Calculated properties

Q: What does ωB97M-V//ωB97X-D3(BJ) give for the gas-phase dissociation PtMe → Pt + CH3 (remark: not checked against measurements; a ground state's spin is unsure)?
A: The bond dissociation energy at 0 K is 2.94 eV.